Calculated properties

A complex of substitutional O on the As site and a vacancy on the Ga sublattice (O_As–V_Ga) in zinc-blende gallium monoarsenide (#216) (charge -2, C3v symmetry, local vibrational mode: the only one, 2-fold degenerate) was studied in r2SCAN (remark: the cell may be too small), where its ω_harm equals 403 1/cm, its harmonic mode frequency ω (64-site supercell, Brillouin zone sampled at one point) equals 406 1/cm and its harmonic wavenumber after ¹⁶O → ¹⁸O isotopic substitution of the defect's oxygen equals 382 1/cm.

The band of the rock of CH3 bonded to Pt (6 modes per cell) at the reacting site after the step Pt(MeCp)Me3 → C9H15Pt* + H* (Pt(MeCp)Me3 dissociates at a C-H bond of the ring's methyl) on Ru(0001) (clean) (in-plane cell area of 1.0 nm²) was studied in r²SCAN+rVV10 (remark: such values missed their lab check in r2SCAN+rVV10; the product may have lower forms), where its intensity-weighted centroid of the harmonic frequencies equals 877 1/cm and its harmonic frequency ω of the deuterated analog (D for H) equals 660 1/cm.

Within HSE06 at r²SCAN's lattice, P on C's site next to P on Si's site in 4H-SiC (P63mc) (4H polytype, charge 0, Cs symmetry, local vibrational mode: the 2nd highest of 3, mostly of atoms other than the defect's P, in a phonon gap) (remark: its lab check passed, but had no case like this) is found to have an ω_harm of 722 1/cm.

Within rev-vdW-DF2, the band of the scissor of NH2 bonded to Hf and Si (3 modes per cell) at the reacting site after the step N-HfCl3* + N2H4 → N-HfCl2(NHNH2)* + HCl (earlier: HfCl4 binds at N-H and loses Cl as HCl) on β-Si3N4(0001) with 6.0 NH2/nm² and 6.0 NH/nm² (in-plane cell area of 1.5 nm²) (remark: such values missed their lab check in r2SCAN+rVV10; the product may have lower forms) is found to have an intensity-weighted centroid of the harmonic frequencies of 1520 1/cm.

The band of the Si-O stretch of O bonded to C and Si (mixed with the symmetric Si-C stretch of CH3 bonded to Si; one mode per cell) at the reacting site after the step O-H* + SiMe3(OEt) → O-SiMe2(OEt)* + CH4 on α-cristobalite SiO2(101) surface with 4.9 single silanol groups per nm² (in-plane cell area of 1.6 nm²) was studied in r²SCAN+rVV10 (remark: such values missed their lab check in r2SCAN+rVV10; the product may have lower forms), where its harmonic vibrational wavenumber ν̃ equals 744 1/cm and its harmonic frequency ω of the deuterated analog (D for H) equals 634 1/cm.

A complex of substitutional Na on the Ca site and the H interstitial (Na_Ca–H_i) in fluorite calcium difluoride (charge 0, C2v symmetry, local vibrational mode: the highest of 4, an asymmetric F-H-F stretch) was studied in r2SCAN, where its ω_harm equals 1595 1/cm and its harmonic vibrational frequency of the deuterated defect (H → D) equals 1151 1/cm.

Within HSE06 at r²SCAN's lattice, a complex of substitutional C on the Al site and substitutional La on the Al site (C_Al–La_Al) in α-aluminium oxide (charge -2, C1 symmetry, local vibrational mode: the 2nd highest of 2, mainly a stretch of O-C) (remark: its lab check passed, but had no case like this) is found to have an ω_harm of 1008 1/cm.

The band of the C-O stretch of CO bonded to Mo (the higher in wavenumber of 2 such; one mode per cell) at the reacting site after the step Mo(CO)6 → Mo(CO)5* + CO* on Al(111) (clean) (in-plane cell area of 1.1 nm²) was studied in PBEsol (remark: such values missed their lab check in r2SCAN+rVV10; the product may have lower forms), where its harmonic vibrational wavenumber ν̃ equals 2063 1/cm.

The band of the Hf-O stretch of OH bonded to Hf and In (one mode per cell) at the reacting site before the step O-HfCl3* + H2O → O-HfCl2(OH)* + HCl (earlier: HfCl4 binds at O-H and loses Cl as HCl) on amorphous InGaZnO4 surface carrying 6.9 × 10¹⁴ OH/cm² (in-plane cell area of 1.2 nm²) was studied in rev-vdW-DF2 (remark: such values missed their lab check in r2SCAN+rVV10; one small patch, and a learned potential made the glass; other bonds also changed, which the equation doesn't show), where its harmonic vibrational wavenumber ν̃ equals 582 1/cm.

Within r2SCAN, a complex of substitutional P on the Ge site and the O interstitial (P_Ge–O_i) in zinc-blende GeSi (an ordered alloy, charge -1, C2v symmetry, local vibrational mode: the 5th highest of 8, mostly of atoms other than the defect's O and P) is found to have an ω_harm of 423 1/cm.

Within r2SCAN, a complex of substitutional Si on the Hf site and a vacancy on the Hf sublattice (Si_Hf–V_Hf) in monoclinic hafnium dioxide (charge -3, C1 symmetry, local vibrational mode: the highest of 3, mainly a stretch of O-Si) (remark: its lab check passed, but had no case like this) is found to have an ω_harm of 1096 1/cm, a harmonic frequency with the defect's ²⁸Si replaced by ³⁰Si of 1083 1/cm and a harmonic wavenumber after ¹⁶O → ¹⁸O isotopic substitution of one oxygen atom 1.58 Å from the defect's silicon of 1069 1/cm.

The band of the N-H stretch of weakly hydrogen-bonded NH bonded to three Al (one mode per cell) at the reacting site before the step N-H* + N-Hf(NH2)3* → (N)2Hf(NH2)2* + NH3 (earlier: HfCl4 binds at N-H and loses Cl as HCl, then NH3 replaces the grafted group's Cl with NH2, releasing HCl (three times)) on AlN(10-10) with 1 ML NH2 atop surface Al and 1 ML H atop surface N (one per site) (in-plane cell area of 0.9 nm²) was studied in rev-vdW-DF2, where its harmonic vibrational wavenumber ν̃ equals 3280 1/cm.

Within rev-vdW-DF2, the band of the bend of OH bonded to three Y (the lower in wavenumber of 2 such; one mode per cell) at the reacting site before the step O-H* + SiMe3(NMe2) → O-SiMe3* + HNMe2 on hydroxylated bixbyite Y2O3(111) surface with 3.1 bridging OH/nm² (in-plane cell area of 1.9 nm²) (remark: such values missed their lab check in r2SCAN+rVV10) is found to have a harmonic vibrational wavenumber ν̃ of 491 1/cm.

Within HSE06, a complex of substitutional C on the S site and substitutional C on the S site (C_S–C_S) in 2H-tungsten(IV) sulfide (2H polytype, at the measured lattice, charge -2, D3h symmetry, local vibrational mode: the 3rd highest of 5, shared by the defect's C and C) is found to have an ω_harm of 708 1/cm.

Within r²SCAN+rVV10, the band of the scissor of PH2 bonded to Si (one mode per cell) at the reacting site after the step PH3(g) → PH2* + H* (at the two atoms of one dimer (bare Si and bare Si)) on clean Si0.75Ge0.25(001)-(2×1) surface (in-plane cell area of 2.4 nm²) (remark: the product may have lower forms) is found to have a harmonic vibrational wavenumber ν̃ of 1074 1/cm and a harmonic frequency ω of the deuterated analog (D for H) of 771 1/cm.

Within r2SCAN, Ca on Ga's site next to Si on Ga's site in wurtzite GaN (P63mc) (charge 0, C1 symmetry, local vibrational mode: the 5th highest of 9, mostly of atoms other than the defect's Si, in a phonon gap) (remark: its lab check passed, but had no case like this) is found to have an ω_harm of 522 1/cm.